Calculated properties

Task: estimate the rVV10 result for a sheet of NaAlP2Se6 in C2 (3 layers).
Answer: CBM depth below vacuum 4.41 eV

Task: estimate the HSE12 result for the ordered CdS0.8Te0.2(1 0 0) surface in I-4m2 (4.2 Å thick layer).
Answer: CBM depth below vacuum 3.30 eV

Task: estimate the PBEsol result for the RbCl2F(1 1 0) surface in P4/mmm (16.8 Å thick layer).
Answer: CBM depth below vacuum 3.84 eV

Q: What does PBEsol give for a (10-11) film of SiO2 (about 14 Å thick)?
A: The CBM depth below vacuum is 4.75 eV.

Q: What does HSE03 give for the (100) surface of Ag3PTe4 in Pmn21 (4.3 Å film)?
A: The CBM depth below vacuum is 3.91 eV.

Q: What does PBEsol+U give for the Cu2MgSiSe3Te(0 1 0) surface in Cm (16.3 Å thick layer)?
A: The CBM depth below vacuum is 4.05 eV.

Task: estimate the HSE06 result for the (010) surface of PbHfO3 in P21/m (10.3 Å film).
Answer: CBM depth below vacuum 1.92 eV

Q: What does optB88-vdW give for the (110) surface of Sr2ZnPAs in Cmc21 (12.2 Å film)?
A: The CBM depth below vacuum is 2.32 eV.

Task: estimate the LDA result for the InScSe2(11-20) surface in R-3m (9.6 Å thick layer).
Answer: CBM depth below vacuum 3.92 eV

Task: estimate the r²SCAN+SOC result for the CsIBr2(11-20) surface in R-3m (12.8 Å thick layer).
Answer: CBM depth below vacuum 3.87 eV

Q: What does PBEsol give for a sheet of Ge2Si10H3 (with F for the outermost H)?
A: The CBM depth below vacuum is 6.13 eV.

Task: estimate the r2SCAN result for the (110) surface of Sr2MgSb2 in Cmc21 (9.2 Å film).
Answer: CBM depth below vacuum 2.09 eV